DFT results

When one helium atom introduced into the amorphous Ta₃₆Si₁₄N₅₀ structure (in one cell, at the most stable site, with nearby atoms N 2.48, N 2.52, N 2.54, N 2.55, N 2.57, N 2.59, Si 2.66, Ta 2.68, Ta 2.77, N 2.80, Ta 2.93, Ta 3.16, Ta 3.18, Ta 3.22 Å away, without zero-point energy) is calculated with PBEsol on rescaled r2SCAN geometries (remark: not checked against measurements; a cell of the glass isn't fully settled; a learned potential made the glass), the dissolution energy at the most stable site per atom, from He gas is 0.53 eV.
We ran r²SCAN on one nitrogen atom introduced into the amorphous W₆₄B₂₀N₁₆ structure (mean across simulation boxes, uncorrected for zero-point motion) (remark: not checked against measurements; a site's energy may be too low, if the glass itself settled; a most stable site has a host atom moved to another place, and a lower one may have been missed; a cell of the glass isn't fully settled; a learned potential made the glass) and found that its solution energy per atom at the most stable site relative to N₂ gas is -1.15 eV.
When one oxygen atom introduced into the amorphous Ta₃₆Si₁₄N₅₀ structure (in one cell, at the most stable site, with nearby atoms Si 1.66, Ta 2.09, Ta 2.40 Å away, without zero-point energy) is calculated with RPBE on rescaled r2SCAN geometries (remark: not checked against measurements; a most stable site has a host atom moved to another place, and a lower one may have been missed; a learned potential made the glass), the solution energy Es per dissolved atom at the energetically preferred site, from O₂ gas (spin S = 1) is -3.60 eV.
We ran PBEsol on rescaled r2SCAN geometries on an extra H atom in amorphous W4N (in one cell, at the most stable site, with nearby atoms W 1.88, W 1.94, W 1.96 Å away, without zero-point energy) (remark: not checked against measurements; a learned potential made the glass) and found that its solution energy per atom at the most stable site relative to H₂ gas is -0.45 eV.
When an extra O atom in amorphous Ru46W28N26 (in one cell, at the most stable site, with nearby atoms W 2.00, Ru 2.07, W 2.07, W 2.21 Å away, without zero-point energy) is calculated with r²SCAN (remark: not checked against measurements; the glass itself settled at a site, which makes this unsure; a most stable site has a host atom moved to another place, and a lower one may have been missed; a learned potential made the glass), the solution energy Es per dissolved atom at the energetically preferred site, from O₂ gas (spin S = 1) is -2.29 eV.
We ran r²SCAN on one carbon atom introduced into the amorphous Ta₃₆Si₁₄N₅₀ structure (in one cell, at the most stable site, with nearby atoms Si 1.91, Ta 2.08, Ta 2.15, Ta 2.28 Å away, without zero-point energy) (remark: not checked against measurements; a cell of the glass isn't fully settled; a most stable site has a host atom moved to another place, and a lower one may have been missed; a learned potential made the glass) and found that its dissolution energy at the most stable site, per atom, with diamond as reference is 0.00 eV.
When one fluorine atom introduced into the amorphous Ru₅₀Ta₅₀ structure (one cell, most stable site, distances to neighboring Ta atoms 2.09, 2.14 and 2.19 Å, without ZPE correction) is calculated with r²SCAN (remark: not checked against measurements; a learned potential made the glass), the solution energy per atom at the most stable site relative to F₂ gas is -2.02 eV.
When one sulfur atom introduced into the amorphous TiN structure (mean across simulation boxes, uncorrected for zero-point motion) is calculated with r²SCAN (remark: not checked against measurements; a site's energy may be too low, if the glass itself settled; a most stable site has a host atom moved to another place, and a lower one may have been missed; a learned potential made the glass), the solution energy Es per dissolved atom at the energetically preferred site, from S₂ gas (spin S = 1) is -3.13 eV.